{"compound": "F5IrTi", "space_group": "R-3", "method": "r2SCAN+U", "remark": "the magnetic order is undecided", "largest atomic magnetic moment [μ_B]": 1.53, "magnetisation μ0M [T]": 0.08, "min(E_non-FM) − EFM [meV per magnetic atom]": 0.0}
{"compound": "Mn4Ga3Ge", "space_group": "P4/mmm", "system": "(421) surface", "method": "r²SCAN", "work function Φ [eV]": 4.31}
{"compound": "As4GaInMn3", "space_group": "R3m", "method": "r2SCAN+rVV10", "density [g/cm³]": 6.02, "E_compound − E_competing phases [meV atom⁻¹]": 120, "cohesive energy Ec [eV/atom]": 3.44, "total DOS at the Fermi energy [per eV per atom]": 0.29}
{"compound": "SrRu2S5", "space_group": "I4/mcm", "method": "r²SCAN", "net spin moment [Bohr magnetons per atom]": 0.00}
{"compound": "Mg7Sc5Ti6S24", "space_group": "P-3m1", "system": "double counting: fixed, bands: r2scan, kelvin: 600", "method": "r2SCAN+DMFT at 600 K with a fixed double counting", "magnetic-ion share of the DMFT DOS at the gap edge where that share is smaller (0 if gapless or if a wide band sets the gap) [%]": 0.00}
{"compound": "(101) Ca3Pb2Po6Sn2SrTe2 surface", "space_group": "Fmmm", "method": "r²SCAN", "E_surf [J m-2]": 0.35}
{"compound": "Li2HgZnI4", "space_group": "I-42m", "system": "(110) surface", "method": "r²SCAN", "ionization potential [eV]": 5.29}
{"compound": "CrO7SiTe", "space_group": "P1", "method": "r2SCAN+rVV10", "remark": "the magnetic order is undecided", "net spin moment [Bohr magnetons per atom]": 0.20}